Computed values

A surface O atom (bonded to 3 Hf, and to S of the adsorbate; 0.2 Å below the adsorbate-free surface's top heavy atom) beside reacted SF4 (split into F3S (on Hf and O) and F (on Hf)) on bare monoclinic HfO2(-111) (coverage 0.76 per nm²) was studied in HSE06 ΔSCF on r2SCAN+rVV10 geometries (remark: its lab check passed, but had no case like this; other products may be lower), where its binding energy Eb of the oxygen 1s level with respect to the vacuum level of the surface without adsorbates (calibrated to one measured line) equals 538.71 eV and its O 1s CLS relative to the substrate component equals 3.23 eV.